monoclinic HfO2, Y incorporated on the Hf sublattice adjacent to the Cu interstitial, global-minimum configuration found for each charge state by HSE06 hybrid DFT (remark: not checked against measurements) => relaxation volume of the defect with charge +2, electron chemical potential at the VBM 13.7 Å3, charge-state +2 relaxation volume, Fermi level pinned to the conduction band edge 13.8 Å3, slope of defect formation energy vs. (001) biaxial tensile strain, charge state +2, Fermi level at VBM -260 meV/%, strain sensitivity of the charged-state formation energy at the VBM, q = +2, uniaxial tensile stress along [100], signed per unit tensile strain -107 meV/%
alpha-quartz SiO2 (space group #154), C incorporated on the Si sublattice adjacent to Ge incorporated on the Si sublattice, global-minimum configuration found for each charge state by HSE06 hybrid DFT (remark: not checked against measurements) => defect relaxation volume for q = 0 -33.5 Å3, dE_f/dε for biaxial strain in the (001) plane, tension positive, q = 0 117 meV/%, dE_f/dε for uniaxial stress ∥ [100] (ε > 0 in tension, q = 0, min. over orientations) 21 meV/%, strain derivative of the defect formation energy for uniaxial stress along [100] (tensile strain positive), charge state 0, maximum over defect orientations 80 meV/%
ordered Hf0.5Zr0.5O2 (space group #7), Ta incorporated on the Hf sublattice adjacent to the H interstitial, ordered alloy, ground-state structure in each charge state by HSE06 hybrid DFT (remark: not checked against measurements) => defect relaxation volume for q = 0 -1.4 Å3, dE_f/dε for biaxial strain in the (001) plane, tension positive, q = 0 25 meV/%, slope of defect formation energy vs. axial tensile strain, uniaxial stress in the [100] direction, q = 0 26 meV/%
wurtzite AlN (space group P63mc), Be on Al's site next to a vacancy of Al, in its lowest form at each charge by DD-r²SCAN (remark: the spin is unsure; not checked against measurements) => relaxation volume of the defect with charge -1, electron chemical potential at the VBM 0.2 Å3, charge-state -1 relaxation volume, Fermi level pinned to the conduction band edge -6.8 Å3, slope of defect formation energy vs. (001) biaxial tensile strain, charge state -1, Fermi level at VBM -119 meV/%, strain derivative of the defect formation energy for uniaxial stress along [100] (tensile strain positive), charge state -1, EF at the VBM, minimum over defect orientations -60 meV/%, max. dE_f/dε over orientations (uniaxial stress ∥ [100], tensile ε > 0, q = -1, EF = E_VBM) -32 meV/%
ZnO, N incorporated on the O sublattice adjacent to a Zn self-interstitial, global-minimum configuration found for each charge state by DD-r²SCAN (remark: not checked against measurements) => relaxation volume of the defect with charge +1, electron chemical potential at the VBM 12.9 Å3, charge-state +1 relaxation volume, Fermi level pinned to the conduction band edge 15.4 Å3, slope of defect formation energy vs. (001) biaxial tensile strain, charge state +1, Fermi level at VBM -127 meV/%, strain derivative of the defect formation energy for uniaxial stress along [100] (tensile strain positive), charge state +1, EF at the VBM, minimum over defect orientations -58 meV/%, max. dE_f/dε over orientations (uniaxial stress ∥ [100], tensile ε > 0, q = +1, EF = E_VBM) -17 meV/%
Si2N2O (space group #36), Zr interstitial, in the lowest-energy configuration along its migration path by HSE06 hybrid DFT (remark: not checked against measurements) => relaxation volume of the defect with charge +2, electron chemical potential at the VBM 0.6 Å3, charge-state +2 relaxation volume, Fermi level pinned to the conduction band edge 19.2 Å3
GaAs, Cr incorporated on the Ga sublattice, global-minimum configuration found for each charge state by r2SCAN meta-GGA => defect relaxation volume for q = 0 0.6 Å3, minimum dE_f/dε over defect orientations for biaxial tensile strain in the (001) plane, charge state 0 -37 meV/%, (dE_f/dε_∥)_max over orientations, (001) biaxial strain, tension positive, q = 0 14 meV/%, dE_f/dε for uniaxial stress ∥ [110] (ε > 0 in tension, q = 0, min. over orientations) -52 meV/%, strain derivative of the defect formation energy for uniaxial stress along [110] (tensile strain positive), charge state 0, maximum over defect orientations 15 meV/%
θ-Al2O3 (space group C2/m), N on O's site next to interstitial H, in its lowest form at each charge by r2SCAN meta-GGA (remark: the pair may not be bound; not checked against measurements) => relaxation volume of the defect with charge +2, electron chemical potential at the VBM 6.7 Å3, charge-state +2 relaxation volume, Fermi level pinned to the conduction band edge 21.1 Å3, slope of defect formation energy vs. (001) biaxial tensile strain, charge state +2, Fermi level at VBM -294 meV/%, strain sensitivity of the charged-state formation energy at the VBM, q = +2, uniaxial tensile stress along [100], signed per unit tensile strain -152 meV/%
MgO, Ga incorporated on the Mg sublattice adjacent to Na incorporated on the Mg sublattice, global-minimum configuration found for each charge state by r2SCAN meta-GGA (remark: the pair may not be bound; not checked against measurements) => relaxation volume of the defect with charge -2, electron chemical potential at the VBM 21.0 Å3, charge-state -2 relaxation volume, Fermi level pinned to the conduction band edge 1.4 Å3, slope of defect formation energy vs. (001) biaxial tensile strain, charge state -2, Fermi level at VBM -303 meV/%, strain derivative of the defect formation energy for uniaxial stress along [110] (tensile strain positive), charge state -2, EF at the VBM, minimum over defect orientations -162 meV/%, max. dE_f/dε over orientations (uniaxial stress ∥ [110], tensile ε > 0, q = -2, EF = E_VBM) -126 meV/%
bixbyite Sc2O3, N incorporated on the O sublattice adjacent to Zr incorporated on the Sc sublattice, global-minimum configuration found for each charge state by DD-r²SCAN (remark: not checked against measurements) => defect relaxation volume for q = 0 3.6 Å3, minimum dE_f/dε over defect orientations for biaxial tensile strain in the (001) plane, charge state 0 -52 meV/%, (dE_f/dε_∥)_max over orientations, (001) biaxial strain, tension positive, q = 0 -43 meV/%, dE_f/dε for uniaxial stress ∥ [110] (ε > 0 in tension, q = 0, min. over orientations) -31 meV/%, strain derivative of the defect formation energy for uniaxial stress along [110] (tensile strain positive), charge state 0, maximum over defect orientations -8 meV/%
C-type Y2O3, Al incorporated on the Y sublattice adjacent to F incorporated on the O sublattice, global-minimum configuration found for each charge state by DD-r²SCAN (remark: not checked against measurements) => relaxation volume of the defect with charge +1, electron chemical potential at the VBM -13.2 Å3, charge-state +1 relaxation volume, Fermi level pinned to the conduction band edge -8.6 Å3, lower bound over defect orientations of the formation energy change per unit tensile biaxial strain in the (001) plane, charge +1, Fermi level at VBM 110 meV/%, maximum dE_f/dε over defect orientations for biaxial tensile strain in the (001) plane, q = +1, EF at the VBM 140 meV/%, strain derivative of the defect formation energy for uniaxial stress along [110] (tensile strain positive), charge state +1, EF at the VBM, minimum over defect orientations 22 meV/%, max. dE_f/dε over orientations (uniaxial stress ∥ [110], tensile ε > 0, q = +1, EF = E_VBM) 66 meV/%
NbB2 (space group #191), diffusion of interstitial O, rate-limiting transition state for 3D diffusion, O with 2 B and 3 Nb neighbors by r2SCAN meta-GGA (remark: the real crystal is probably full of vacancies, unlike this ideal one; rough, from a coarse k-mesh) => defect relaxation volume 10.4 Å3
GaP, Cd incorporated on the Ga sublattice adjacent to a Ga monovacancy, global-minimum configuration found for each charge state by r2SCAN meta-GGA (remark: the pair may not be bound; not checked against measurements) => relaxation volume of the defect with charge -3, electron chemical potential at the VBM -4.1 Å3, charge-state -3 relaxation volume, Fermi level pinned to the conduction band edge 5.1 Å3, lower bound over defect orientations of the formation energy change per unit tensile biaxial strain in the (001) plane, charge -3, Fermi level at VBM -3 meV/%, maximum dE_f/dε over defect orientations for biaxial tensile strain in the (001) plane, q = -3, EF at the VBM 83 meV/%, strain derivative of the defect formation energy for uniaxial stress along [110] (tensile strain positive), charge state -3, EF at the VBM, minimum over defect orientations -10 meV/%, max. dE_f/dε over orientations (uniaxial stress ∥ [110], tensile ε > 0, q = -3, EF = E_VBM) 93 meV/%
Ge, P–vacancy pair (E center), global-minimum configuration found for each charge state by HSE06 hybrid DFT (remark: the spin is unsure) => relaxation volume of the defect with charge -1, electron chemical potential at the VBM -20.3 Å3, charge-state -1 relaxation volume, Fermi level pinned to the conduction band edge -28.4 Å3, slope of defect formation energy vs. (001) biaxial tensile strain, charge state -1, Fermi level at VBM 120 meV/%, strain derivative of the defect formation energy for uniaxial stress along [110] (tensile strain positive), charge state -1, EF at the VBM, minimum over defect orientations 17 meV/%, max. dE_f/dε over orientations (uniaxial stress ∥ [110], tensile ε > 0, q = -1, EF = E_VBM) 100 meV/%
zircon-type ZrSiO4, Cu interstitial, in the lowest-energy configuration along its migration path by HSE06 hybrid DFT (remark: not checked against measurements) => relaxation volume of the defect with charge +2, electron chemical potential at the VBM 8.4 Å3, charge-state +2 relaxation volume, Fermi level pinned to the conduction band edge 17.2 Å3
InP, C incorporated on the P sublattice adjacent to a P-on-In antisite defect, global-minimum configuration found for each charge state by r2SCAN meta-GGA => relaxation volume of the defect with charge +1, electron chemical potential at the VBM -41.1 Å3, charge-state +1 relaxation volume, Fermi level pinned to the conduction band edge -27.4 Å3, slope of defect formation energy vs. (001) biaxial tensile strain, charge state +1, Fermi level at VBM 159 meV/%, strain derivative of the defect formation energy for uniaxial stress along [110] (tensile strain positive), charge state +1, EF at the VBM, minimum over defect orientations 70 meV/%, max. dE_f/dε over orientations (uniaxial stress ∥ [110], tensile ε > 0, q = +1, EF = E_VBM) 88 meV/%
Si, substitutional Pt impurity adjacent to a substitutional Sn impurity, global-minimum configuration found for each charge state by DD-r²SCAN (remark: the spin is unsure) => defect relaxation volume for q = 0 9.2 Å3, minimum dE_f/dε over defect orientations for biaxial tensile strain in the (001) plane, charge state 0 -153 meV/%, (dE_f/dε_∥)_max over orientations, (001) biaxial strain, tension positive, q = 0 -32 meV/%, dE_f/dε for uniaxial stress ∥ [110] (ε > 0 in tension, q = 0, min. over orientations) -166 meV/%, strain derivative of the defect formation energy for uniaxial stress along [110] (tensile strain positive), charge state 0, maximum over defect orientations 23 meV/%
baddeleyite (ZrO2), Mg incorporated on the Zr sublattice adjacent to Sc incorporated on the Zr sublattice, global-minimum configuration found for each charge state by HSE06 hybrid DFT (remark: the pair may not be bound; not checked against measurements) => relaxation volume of the defect with charge -3, electron chemical potential at the VBM 1.1 Å3, charge-state -3 relaxation volume, Fermi level pinned to the conduction band edge 2.9 Å3, slope of defect formation energy vs. (001) biaxial tensile strain, charge state -3, Fermi level at VBM -126 meV/%, strain sensitivity of the charged-state formation energy at the VBM, q = -3, uniaxial tensile stress along [100], signed per unit tensile strain -114 meV/%
ZnTe, tellurium divacancy, global-minimum configuration found for each charge state by r2SCAN meta-GGA (remark: not checked against measurements) => relaxation volume of the defect with charge +2, electron chemical potential at the VBM 20.4 Å3, charge-state +2 relaxation volume, Fermi level pinned to the conduction band edge 52.8 Å3, lower bound over defect orientations of the formation energy change per unit tensile biaxial strain in the (001) plane, charge +2, Fermi level at VBM -60 meV/%, maximum dE_f/dε over defect orientations for biaxial tensile strain in the (001) plane, q = +2, EF at the VBM -57 meV/%, strain derivative of the defect formation energy for uniaxial stress along [110] (tensile strain positive), charge state +2, EF at the VBM, minimum over defect orientations -50 meV/%, max. dE_f/dε over orientations (uniaxial stress ∥ [110], tensile ε > 0, q = +2, EF = E_VBM) -10 meV/%
4H-SiC (space group P63mc), F on C's site next to Ge on Si's site, in its lowest form at each charge by r2SCAN meta-GGA (remark: not checked against measurements) => relaxation volume of the defect with charge +1, electron chemical potential at the VBM 7.0 Å3, charge-state +1 relaxation volume, Fermi level pinned to the conduction band edge 7.4 Å3, slope of defect formation energy vs. (001) biaxial tensile strain, charge state +1, Fermi level at VBM -160 meV/%, strain derivative of the defect formation energy for uniaxial stress along [100] (tensile strain positive), charge state +1, EF at the VBM, minimum over defect orientations -125 meV/%, max. dE_f/dε over orientations (uniaxial stress ∥ [100], tensile ε > 0, q = +1, EF = E_VBM) 55 meV/%
rutile GeO2 (space group P42/mnm), Au on Ge's site, in its lowest form at each charge by r2SCAN meta-GGA (remark: not checked against measurements) => defect relaxation volume for q = 0 10.2 Å3
β-Ga2O3, Li incorporated on the Ga sublattice adjacent to Si incorporated on the Ga sublattice, global-minimum configuration found for each charge state by r2SCAN meta-GGA (remark: not checked against measurements) => relaxation volume of the defect with charge -1, electron chemical potential at the VBM -1.7 Å3, charge-state -1 relaxation volume, Fermi level pinned to the conduction band edge -9.0 Å3, slope of defect formation energy vs. (001) biaxial tensile strain, charge state -1, Fermi level at VBM 11 meV/%, strain sensitivity of the charged-state formation energy at the VBM, q = -1, uniaxial tensile stress along [100], signed per unit tensile strain -8 meV/%
TiAlN2 (space group #141), one Ar atom captured by the Al monovacancy, Ar next to 6 N, 3 Ti and 5 Al, with one Ti shifted from its own site onto an Al site by r2SCAN meta-GGA (remark: rough, from a coarse k-mesh) => defect relaxation volume 15.1 Å3
α-BeO, Li interstitial, in the lowest-energy configuration along its migration path by HSE06 hybrid DFT (remark: not checked against measurements) => relaxation volume of the defect with charge +1, electron chemical potential at the VBM 5.0 Å3, charge-state +1 relaxation volume, Fermi level pinned to the conduction band edge 13.0 Å3
HfSiO4 (space group #141), P incorporated on the Si sublattice adjacent to Y incorporated on the Hf sublattice, global-minimum configuration found for each charge state by HSEsol (remark: not checked against measurements) => defect relaxation volume for q = 0 6.3 Å3, dE_f/dε for biaxial strain in the (001) plane, tension positive, q = 0 -182 meV/%, slope of defect formation energy vs. axial tensile strain, uniaxial stress in the [100] direction, q = 0 -86 meV/%
NbSi2 (space group #180), one H atom captured by the Nb monovacancy, H coordinated by 2 Si and 1 Nb by r2SCAN meta-GGA (remark: rough, from a coarse k-mesh) => defect relaxation volume -2.8 Å3
c-In2O3, Hf incorporated on the In sublattice adjacent to N incorporated on the O sublattice, global-minimum configuration found for each charge state by HSE06 hybrid DFT (remark: the pair may not be bound; not checked against measurements) => relaxation volume of the defect with charge +2, electron chemical potential at the VBM 3.8 Å3, charge-state +2 relaxation volume, Fermi level pinned to the conduction band edge 15.7 Å3, lower bound over defect orientations of the formation energy change per unit tensile biaxial strain in the (001) plane, charge +2, Fermi level at VBM -101 meV/%, maximum dE_f/dε over defect orientations for biaxial tensile strain in the (001) plane, q = +2, EF at the VBM 39 meV/%, strain derivative of the defect formation energy for uniaxial stress along [110] (tensile strain positive), charge state +2, EF at the VBM, minimum over defect orientations -46 meV/%, max. dE_f/dε over orientations (uniaxial stress ∥ [110], tensile ε > 0, q = +2, EF = E_VBM) 39 meV/%
zinc-blende ZnS (space group F-43m), Ni on Zn's site, in its lowest form at each charge by HSE06 hybrid DFT (remark: not checked against measurements) => defect relaxation volume for q = 0 -1.8 Å3, dE_f/dε for biaxial strain in the (001) plane, tension positive, q = 0 7 meV/%, dE_f/dε for uniaxial stress ∥ [110] (ε > 0 in tension, q = 0, min. over orientations) -5 meV/%, strain derivative of the defect formation energy for uniaxial stress along [110] (tensile strain positive), charge state 0, maximum over defect orientations 12 meV/%
rutile SnO2, Al incorporated on the Sn sublattice adjacent to Zn incorporated on the Sn sublattice, global-minimum configuration found for each charge state by HSE06 hybrid DFT (remark: the pair may not be bound; not checked against measurements) => relaxation volume of the defect with charge -3, electron chemical potential at the VBM -3.4 Å3, charge-state -3 relaxation volume, Fermi level pinned to the conduction band edge -29.9 Å3, slope of defect formation energy vs. (001) biaxial tensile strain, charge state -3, Fermi level at VBM 5 meV/%, strain sensitivity of the charged-state formation energy at the VBM, q = -3, uniaxial tensile stress along [100], signed per unit tensile strain 1 meV/%
CuAu-type In0.5Ga0.5As, Sn incorporated on the In sublattice adjacent to a Ga monovacancy, ordered alloy, ground-state structure in each charge state by HSE06 hybrid DFT (remark: not checked against measurements) => relaxation volume of the defect with charge -2, electron chemical potential at the VBM -14.7 Å3, charge-state -2 relaxation volume, Fermi level pinned to the conduction band edge -48.0 Å3, slope of defect formation energy vs. (001) biaxial tensile strain, charge state -2, Fermi level at VBM 95 meV/%, minimum strain derivative of the defect formation energy over orientations, uniaxial tension along [100] of the tetragonal cell, charge state -2, Fermi level at the VBM 45 meV/%, strain coefficient of the formation energy (tension positive) for uniaxial loading along [100] of the tetragonal cell with free lateral relaxation, most positive over orientations, charge -2, Fermi level at EV 48 meV/%
diamond (C), substitutional Hf impurity, global-minimum configuration found for each charge state by r2SCAN meta-GGA => relaxation volume of the defect with charge -1, electron chemical potential at the VBM 16.7 Å3, charge-state -1 relaxation volume, Fermi level pinned to the conduction band edge 15.9 Å3, lower bound over defect orientations of the formation energy change per unit tensile biaxial strain in the (001) plane, charge -1, Fermi level at VBM -861 meV/%, maximum dE_f/dε over defect orientations for biaxial tensile strain in the (001) plane, q = -1, EF at the VBM -794 meV/%, strain derivative of the defect formation energy for uniaxial stress along [110] (tensile strain positive), charge state -1, EF at the VBM, minimum over defect orientations -425 meV/%, max. dE_f/dε over orientations (uniaxial stress ∥ [110], tensile ε > 0, q = -1, EF = E_VBM) -392 meV/%
rhombohedral LaAlO3, Hf incorporated on the Al sublattice adjacent to Sr incorporated on the La sublattice, global-minimum configuration found for each charge state by HSEsol (remark: rough, as the host's stress is far from linear; not checked against measurements) => relaxation volume of the defect with charge +1, electron chemical potential at the VBM 16.1 Å3, charge-state +1 relaxation volume, Fermi level pinned to the conduction band edge 14.4 Å3